Computed values

- ZrAsTe (space group Pnma, orthorhombic): r²SCAN enthalpy of formation -0.83 eV/atom
- lutetium chromium silicide LuCr2Si2 (space group I4/mmm, tetragonal): r²SCAN enthalpy of formation -0.52 eV/atom
- sodium aluminum fluoride Na3AlF6 (space group Fm-3m, cubic): r²SCAN enthalpy of formation -3.33 eV/atom; vs experiment: Na3AlF6 (cryolite, P21/c): formation enthalpy -3283 kJ/mol, or -3.4028 eV/atom (298.15 K)
- Eu-Ni-Al compound EuNiAl4 (space group Pmma, orthorhombic): r²SCAN enthalpy of formation -0.49 eV/atom